Calculated properties

According to HSE06 on r2SCAN+rVV10 geometries, TiO2:Ga (rutile, 2 Ga_Ti + 1 V_O in 8 f.u.) (most energetically favorable configuration examined, (001) film with -2% biaxial misfit strain, symmetry Cm) (remark: not checked against measurements) has a computed bandgap of 3.69 eV. At the HSE06 on r2SCAN+rVV10 geometries level, tetragonal (P42/nmc) HfO2 with Ge on 25% of the cation sites (stress-free, one quasi-random Hf24Ge8O64 cell) (remark: not checked against measurements; the tetragonal cell is distorted, and is tetragonal only on average) shows a computed bandgap (counting any defect levels) of 5.48 eV. According to HSE06 on r2SCAN+rVV10 geometries, wurtzite AlN with Mg on 16.7% of the cation sites and Ta on 8.33% of the cation sites ((0001) film at -2% biaxial strain, one quasi-random Al36Mg8Ta4N48 cell, uniform polarization reversal through the layered hexagonal structure) has a computed bandgap (at the transition state) of 1.50 eV. According to HSE06 on r2SCAN+rVV10 geometries, polar orthorhombic (Pca21) Hf0.5Zr0.5O2 with Ti on 12.5% of the cation sites (stress-free, one quasi-random Hf14Zr14Ti4O64 cell, uniform polarization reversal through the tetragonal structure) (remark: the tetragonal structure is distorted) has a computed bandgap (at the transition state) of 4.67 eV. According to GGA-PBEsol, the P21/c monoclinic phase of Hf0.5Zr0.5O2 with Sr dopants at 3.12% of cation sites and charge-neutralizing O vacancies at 1.56% of sites (film constrained in plane to the (111) net of the polar phase, biaxially strained by +3%, own lowest-energy orientation, alloy modeled by one Zr16Hf15SrO63 SQS) (remark: not checked against measurements) has a computed bandgap (counting any defect levels) of 3.64 eV. At the DD-PBE0 on r2SCAN+rVV10 geometries level, B1 MgO with 2 substitutional Be on the Mg sublattice per 16-formula-unit supercell (single SQS, zero stress, space group Cm) (remark: not checked against measurements) shows a computed bandgap of 7.84 eV. According to HSE06 on r2SCAN+rVV10 geometries, TiO2 in the rutile structure (epitaxial (111) film with 50% of the strain needed to match IrO2, C2/m symmetry) (remark: not checked against measurements; its symmetry isn't settled) has a computed bandgap of 3.43 eV. At the r²SCAN level, wurtzite AlN with Zn on 8.33% of the cation sites and Zr on 8.33% of the cation sites (stress-free, one quasi-random Al40Zn4Zr4N48 cell) (remark: the same calculation in HSE06 missed its lab check) shows a computed bandgap (counting any defect levels) of 2.72 eV. At the r2SCAN+rVV10 level, tetragonal P42/nmc Hf0.5Zr0.5O2 with Gd substituting 6.25% of the cation sites and charge-compensating vacancies on 1.56% of the O sites (film constrained in plane to the (111) net of the polar phase, biaxially strained by +3%, own lowest-energy orientation, alloy modeled by one Hf15Zr15Gd2O63 SQS) (remark: not checked against measurements; the tetragonal cell is distorted, and is tetragonal only on average; 4f levels left out) shows a computed bandgap (counting any defect levels) of 4.33 eV. According to HSE, tetragonal (P42/nmc) HfO2 with Mg on 3.12% of the cation sites and compensating vacancies on 1.56% of the O sites (stress-free, one quasi-random Hf31MgO63 cell) (remark: not checked against measurements; the tetragonal cell is distorted, and is tetragonal only on average) has a computed bandgap (counting any defect levels) of 6.00 eV. According to HSE, wurtzite GaN with 16.7% Sc on the cation sublattice (fully relaxed, single Ga40Sc8N48 SQS) (remark: this method missed its lab check) has a computed bandgap (counting any defect levels) of 3.52 eV. According to r²SCAN, Ga-substituted Pbca HfO2 (antipolar orthorhombic), Ga/(all cations) = 18.8%, compensating O vacancy site fraction = 4.69% (fully relaxed, single Hf26Ga6O61 SQS) (remark: not checked against measurements) has a computed bandgap (counting any defect levels) of 4.13 eV. According to HSE06 on r2SCAN+rVV10 geometries, a perovskite-type SrTiO3/SrZrO3 superlattice with (001) interfaces (monoclinic Pc, 1:1 cation planes per period, zero-stress geometry) (remark: not checked against measurements) has a computed bandgap of 4.12 eV. At the DFT-LDA level, layered hexagonal ZnO alloyed with Be (16.7% of the cation sublattice), flat layers imposed (fully relaxed, single Zn40Be8O48 SQS) (remark: the same calculation in HSE06 missed its lab check) shows a computed bandgap (counting any defect levels) of 1.55 eV. According to HSE06 on r2SCAN+rVV10 geometries, a (001) superlattice of rutile TiO2 and ZrO2 (7 and 1 cation planes in turn, stress-free, space group Pmna) (remark: not checked against measurements) has a computed bandgap of 3.54 eV. At the DFT-LDA level, rutile TiO2 codoped with 1 Lu_Ti and 1 F_O per 8 f.u. (energetically preferred among the configurations studied, mechanically free, space group No. 44 (Imm2)) (remark: not checked against measurements; 4f levels left out) shows a computed bandgap of 2.05 eV.